Within r²SCAN+rVV10, polar o-HfO2 with 3.12% of the cations replaced by Ca and 1.56% of the O sites left vacant as compensation (epitaxially strained to the (001) plane of the polar phase at 0% biaxial strain, in its own lowest-energy orientation, single Hf31CaO63 SQS) is found to have an average AIM (Bader) charge of Ca of 1.58 e, an average AIM (Bader) charge of Hf of 2.73 e and an average AIM (Bader) charge of O of -1.37 e.

wurtzite Al0.75Sc0.25N doped with Zr (18.8% of cation sites), charge-compensated by cation vacancies (6.25% of cation sites) (no applied stress, one SQS realization with cell contents Al24Sc12Zr9N48, uniformly poled (one domain)) was studied in DFT-LDA (remark: not checked against measurements), where its C11 equals 265 GPa, its C12 equals 171 GPa, its C13 equals 139 GPa, its C33 equals 160 GPa and its C44 equals 117 GPa.

W on In's site next to a vacancy of Zn in InGaZnO4 (space group P2/m) (with its cations ordered, in its lowest form at each charge) was studied in r²SCAN (remark: not checked against measurements), where its relaxation volume in charge state 0 equals -4.2 Å3.

an interstitial H2O (molecular or as 2 OH) in a-In-Ga-Zn-O with In:Ga:Zn = 2:1:1 (charge 0, as a whole molecule, with O bonded to Zn at 2.11 Å) was studied in r²SCAN (remark: a learned potential made the glass), where its largest harmonic vibrational wavenumber with only the defect atoms free to move equals 3300 cm^-1 and its atoms-in-molecules (AIM) charge on that oxygen atom equals -1.27 e.

A Ga atom (bonded to 6 O; 3.57 Å from the defect) at interstitial H (charge -1; as H on metal; nearest metals Ga at 1.6 Å, Ga at 2.0 Å, Ga at 2.7 Å, Ga at 2.8 Å and Ga at 3.2 Å) in amorphous Ga2O3 (a-Ga2O3) was studied in HSE06 on r²SCAN geometries (remark: such values missed their lab check; a learned potential made the glass; usually not the lowest form at this charge), where its quadrupole interaction constant C_Q of the ⁷¹Ga nucleus equals -13.9 MHz.

Within B2GP-PLYP-D3(BJ)//ωB97X-D3(BJ), O atom loss from gaseous WOS2 to form WS2 (remark: not checked against measurements; a ground state's spin is unsure) is found to have an energy required to break the bond at T = 0 K of 6.79 eV.

The reaction N-H* + MoO2Cl2 → N-MoO2Cl* + HCl on AlN(0001), with NH2 on three in four of the top Al atoms and NH3 on the rest (1.00 nm² cell) was studied in HSE06-D3(BJ)//r²SCAN+rVV10 (remark: r2SCAN+rVV10 missed its lab check on barriers; a higher saddle may lie on the way; a lower path may exist; other bonds change too; the polar slab has an unscreened field; the saddle may be that of another motion), where its transition-state energy relative to the separated reactants equals -0.33 eV.

the gas-phase reaction Al(EtCp)Cl2 → Al(CH3)Cl2 + cyclo[C(CH2)CHCHCHCH] was studied in PBE0-D3(BJ) (remark: not checked against measurements), where its heat of reaction, ΔH, at 298 K equals 172.3 kJ/mol and its entropy of reaction at 298 K and 1 bar equals 183 J/(mol K).

interstitial O in amorphous In-Ga oxide (In:Ga = 2:1) (at a site where it rests at charge 0 as a peroxide ion, with O bonded to Ga at 2.03 Å, In at 2.17 Å, In at 2.58 Å, and O bonded to Ga at 2.13 Å, In at 2.23 Å) was studied in HISS (remark: a learned potential made the glass; not checked against measurements, and a related check on crystals missed; a single hole may be bound too weakly; one site in one model), where its (0/-) level's depth below the conduction band minimum equals -0.06 eV, its (-/2-) level's depth below the conduction band minimum equals 1.67 eV, its (0/-) level relative to the valence band maximum equals 3.45 eV and its (-/2-) level relative to the valence band maximum equals 1.72 eV.

Within DFT-LDA, tetragonal (P42/nmc) ZrO2 with La on 3.12% of the cation sites, Gd on 3.12% of the cation sites and compensating vacancies on 1.56% of the O sites (stress-free, one quasi-random Zr30LaGdO63 cell) (remark: the same calculation in r2SCAN+rVV10 missed its lab check) is found to have an energy above the polar orthorhombic phase (Pca2_1) of -16.4 meV per formula unit.

Within ωB97M-V//ωB97X-D3(BJ), gaseous Cr(OH)⁻ (quintet, anion of: hydroxochromium) is found to have an E_el(septet) − E_el(quintet) of 0.42 eV.

Within PBE0-D3(BJ)//ωB97X-D3(BJ), gaseous Co(NO) (name: nitrosylcobalt) (remark: not checked against measurements; a ground state's spin is unsure; lacks the spin-orbit correction; a species has a lower electronic state than the one used) is found to have a vertical electron affinity of 0.71 eV.

A surface Ru atom (bonded to 9 Ru, and to Cl of the adsorbate; level with the adsorbate-free surface's top heavy atom; one of 3 alike) beside intact adsorbed SiCl4 on clean Ru(0001) (at a coverage of 0.99/nm²) was studied in r²SCAN+rVV10 (remark: at best metastable, as a reacted form is lower), where its min. Ru-Ru bond distance equals 2.59 Å, its longest Ru–Ru bond length equals 2.76 Å and its length of the Ru-Cl bond to the adsorbed species equals 2.65 Å.

wz-Al0.67Sc0.33N with a cation-site Y concentration of 12.5% (no applied stress, one SQS realization with cell contents Al26Sc16Y6N48) was studied in r²SCAN+rVV10, where its cell volume per cation equals 24.56 Å3, its c/a ratio equals 1.485 and its mean u parameter equals 0.4057.

the gas-phase dissociation TiEt⁻ → Ti + C2H5⁻ was studied in ωB97M-V//ωB97X-D3(BJ) (remark: not checked against measurements; a ground state's spin is unsure), where its energy of dissociation at 0 K equals 2.81 eV.

Within ωB97M-V//ωB97X-D3(BJ), the gas-phase dissociative ionization e⁻ + Ga(allyl)Me2 → Ga(allyl)Me + CH3⁺ + 2 e⁻ (remark: not checked against measurements) is found to have a thermochemical onset at 0 K of 12.93 eV.

one Pb atom on free-standing monolayer 1H-WSe2 with one W vacancy (where it lands from above, in a periodic sheet of 80 atoms) was studied in r²SCAN+rVV10, where its HOMO energy relative to the vacuum level on the atom's side equals -4.74 eV and its lowest unoccupied level relative to vacuum on the atom side equals -4.31 eV.

Within r²SCAN on HSE06 geometries, the Va(C)-O(C) associate in cubic diamond (C) (charge 0, spin 1, about C3v symmetry, nucleus: C with 4 C at 1.50 to 1.56 Å, 1.5 Å from the atom with the most spin, mean of 6 alike) (remark: in a test radical the isotropic part was over 25% off the all-electron value) is found to have a ¹³C Fermi contact term a of -7.01 MHz and a ¹³C anisotropic hyperfine parameter b (A∥ = a + 2b) of 1.14 MHz.

N at the coherent interface of Ir(111) with Ru(0001) (most stable site, one solute atom per 0.77 nm², matched at 1:1 surface cells, rotated by 0°, Ru strained by 0.5% and 0.5%) was studied in r²SCAN (remark: an idealized interface, with no sites tried inside the Ru), where its nearest Ir neighbour distance from the N solute equals 1.86 Å, its nearest Ru neighbour distance from the N solute equals 1.88 Å, its net Bader charge of the N solute equals -0.96 e and its Voronoi volume of the N solute equals 9.7 Å3.

Within GGA-PBEsol, 7.9 Cl atoms per nm² between two CsCl-type IrAl(110) crystals (bottom layer named first, in-plane close-packed directions parallel) (remark: the same calculation in r2SCAN missed its lab check; an idealized interface) is found to have a W_sep,min of 0.40 J m-2.

Within r²SCAN-D4/SMD//B3LYP-D4, the aqueous cleavage of the Si-H bond of Si(SiH3)(PH2)(OH)-H (a cluster model of silicon with phosphorus) by water (3 further explicit waters, in pure water, associative path) (remark: this method missed its lab check) is found to have a G_rel of the reactant complex (RC) at 25 °C, with the infinitely separated reactants set to zero of 8.0 kJ/mol, a Gibbs free energy change for forming the intermediate adduct from the separated reactants at 25 °C of 71.9 kJ/mol, a Gibbs free energy of TS2 (Si–H bond cleavage with H transfer) relative to the separated reactants at 25 °C of 76.4 kJ/mol and a G_rel of the product complex (25 °C, reference: infinitely separated reactants) of -69.3 kJ/mol.

the Σ33 (441)[1-10] STGB in CsCl-type NiAl was studied in r²SCAN (remark: not checked against measurements), where its separation energy equals 2.59 J m-2.

Within transition-state theory with Eckart tunneling on ωB97M-V//ωB97X-D3(BJ), the bimolecular gas-phase exchange SiF4 + AlCl3 → SiClF3 + AlCl2F (remark: not checked against measurements) is found to have a log10 of the per-collision reaction probability at 100 °C in the high-pressure limit of -8.0, a log10 of the per-collision reaction probability at 200 °C in the high-pressure limit of -7.3, a log10 of the per-collision reaction probability at 300 °C in the high-pressure limit of -6.9 and a log10 of the per-collision reaction probability at 400 °C in the high-pressure limit of -6.6.

the reaction Co(tmeda)Cl2(g) + 16/3 SiH2I2(g) → CoSi2(s) + tmeda(g) + 8/3 SiI4(g) + 2/3 SiHCl3(g) + 5 H2(g) (tmeda: tetramethylethylenediamine) was studied in optB88-vdW//rev-vdW-DF2 (remark: this method missed its lab check, putting depositions too far uphill), where its ΔE_rxn (electronic) equals -2.26 eV, its ΔG_rxn (200 °C, each gas at 1 bar) equals -3.52 eV, its ΔG_rxn (300 °C, each gas at 1 bar) equals -3.73 eV and its ΔG_rxn (400 °C, each gas at 1 bar) equals -3.96 eV.

a stack of pseudomorphic Si0.5Ge0.5 on Si(001) (interface 2) was studied in r²SCAN (remark: the same calculation in HSE06 missed its lab check), where its valence band offset (VBM of Si0.5Ge0.5 less that of Si) equals 0.48 eV.

Al_In + H near the interface of amorphous HfO2 on amorphous In2O3 (at a depth of 3.0 Å in amorphous In2O3 from interface 1) was studied in r²SCAN (remark: one site in one model; not checked against measurements), where its H binding energy relative to interstitial H 4.9 Å into a-In2O3, positive if bound, E_F at the VBM of a-In2O3 equals -0.19 eV, its binding energy (positive if bound) relative to interstitial H 4.9 Å into the amorphous In2O3, Fermi level at mid-gap of amorphous In2O3 equals -0.19 eV and its energy to release H to an interstitial site 4.9 Å into amorphous In2O3, Fermi level at the CBM of amorphous In2O3 equals 0.08 eV.

Within BEEF-vdW on rescaled rev-vdW-DF2 geometries, boron ingress at the (110) face of tantalum (1.6 boron atoms nm⁻², surface to subsurface (depth ≤ 2.15 Å), most stable site in each region) (remark: not checked against measurements) is found to have an overall energy barrier without zero-point correction of 1.01 eV.

An O atom (neighbours Zn at 1.93 Å (which has 4 O), Zn at 1.99 Å (4 O), Zn at 2.06 Å (4 O), In at 2.15 Å (6 O); 2.69 Å from the defect) at interstitial H (charge -1; as H on metal; nearest metals Zn at 1.7 Å, Zn at 1.8 Å, In at 2.8 Å, Zn at 2.9 Å and Zn at 3.1 Å) in a-InZnO (In:Zn = 1:1) was studied in r²SCAN ΔSCF (remark: not checked against measurements; a learned potential made the glass; usually not the lowest form at this charge; without the cell's charged background, about 0.2 eV higher per unit of positive charge), where its O 1s core-level shift (CLS) from the mean O binding energy in the pristine film equals 0.00 eV.

The point defect Mg(i) in 3C-SiC (space group No. 216) (charge state +2, free-carrier scattering neglected, defect concentration 1 × 10²⁰ cm⁻³) was studied in r²SCAN + T-matrix and Boltzmann transport (remark: this method missed its lab check on dopants that give free carriers; the defect's scattering is probably a little low; may not be converged in the phonon mesh), where its κ_lat at 300 K with boundary scattering (L = 20 nm) equals 27.0 W/m·K, its κ_lat at 300 K with boundary scattering (L = 100 nm) equals 59.9 W/m·K and its κ_lat at 300 K with boundary scattering (L = 1000 nm) equals 124 W/m·K.

Within B3LYP-D4/C-PCM, the second transition state in the aqueous cleavage of the Si-O bond of Si(OH)3-OH by two HF (3 further explicit waters, etchant at 1 mol/L, its parts already together, associative path; at this point: 3 H transfers) is found to have a Si–O_LG distance (LG: leaving group) of 1.871 Å and an absolute value of the imaginary frequency of 529 cm^-1.

gaseous SbH2(tBu) (name: (tert-butyl)dihydridoantimony) was studied in ωB97X-D3(BJ), where its center–ligand internuclear distance R(Sb–H) equals 1.706 Å, its center–ligand internuclear distance R(Sb–C) equals 2.167 Å, its carbon–antimony–hydrogen angle equals 95 degrees and its H-Sb-H bond angle equals 92 degrees.

Si-terminated C54 TiSi2(010) with 16.0 O atoms per nm², deposited at random and annealed (mean of 2 samples, cut with its top layer 0.72 Å above the next (Ti) layer, 163 Å² surface cell, with a the shortest axis and c the longest) was studied in r²SCAN (remark: not checked against measurements; the bare face reconstructs in this cell), where its fraction of reflected electrons with conserved in-plane wavevector equals 0.35 and its fraction of electron reflection that is interband equals 0.51.